Cu1 Sc1 Te2 (R-3m, rhombohedral) | DFT (PBE) (remark: without LO-TO splitting) | highest zone-center phonon frequency 212 cm⁻¹